DFT results

| Compound | Symmetry | Case | Method | Shortest S-Al distance [Å] | Shortest S-Rh distance [Å] | Distance of S from the nearest ideal Rh site (a vacated one) [Å] |
|---|---|---|---|---|---|---|
| RhAl | Pm-3m | S trapped at a vacancy of Rh, S next to 8 Al and 5 Rh | r²SCAN | 2.40 | 2.53 | 0.49 |